Task: estimate the HSE06 result for the H-N pair (H_i–N_B) in hexagonal boron nitride (at the measured lattice, charge 0, spin 1/2, about Cs symmetry, nucleus: B with 3 N at 1.45 to 1.48 Å, 2.51 Å from the atom with the most spin, mean of 2 alike) (remark: in a test radical the isotropic part was over 25% off the all-electron value).
Answer: isotropic component of the boron-11 hyperfine interaction 9.18 MHz and dipolar hyperfine coupling T of ¹¹B (A∥ = a_iso + 2T) 2.61 MHz

Q: What does HSE06 give for the C-B pair (C_Si–B_Si) in 3C-carborundum (3C polytype, charge 0, spin 1/2, about Cs symmetry, nucleus: B with 3 C at 1.64 Å, part of the defect, 2.61 Å from the atom with the most spin) (remark: in a test radical the isotropic part was over 25% off the all-electron value)?
A: The isotropic component of the boron-11 hyperfine interaction is 1.06 MHz and the dipolar hyperfine coupling T of ¹¹B (A∥ = a_iso + 2T) is 1.79 MHz.